{"compound": "MoLi₄Br₆F", "space_group": "#216", "method": "r²SCAN+U+rVV10", "max. atomic-sphere spin moment ms [Bohr magnetons]": 2.31}
{"compound": "In₂Cu₂Pd₃", "space_group": "#12", "method": "r²SCAN", "abs(CQ) for In [MHz]": 124, "highest In NQR frequency [MHz]": 20.7}
{"compound": "copper thiophosphate (Cu₃PS₄)", "space_group": "#215", "method": "r²SCAN", "number of 3d electrons per copper atom in filled states": 9.7, "normalized first moment of the occupied Cu 3d projected density of states about EF [eV]": -2.42, "number of 3p electrons per phosphorus atom in filled states": 2.8, "number of 3p electrons per sulfur atom in filled states": 4.7, "normalized first moment of the occupied S 3p projected density of states about EF [eV]": -4.73}
{"compound": "CaY2F8", "space_group": "Cm", "method": "r²SCAN", "energy separation ΔE to the next valence band [eV]": 0.00}